crystal & symmetry & method & result \\
\hline
MgRhAs2 & #160 & PBE & density 4.810 g/cm³; mean distance to the nearest neighbour 2.421 Å; lattice constant a 4.085 Å; lattice constant c 19.85 Å; mean distance from the Rh site to its 4 nearest neighbours 2.391 Å \\
SiSn & #119 & LDA & volume 20.6 Å³/atom \\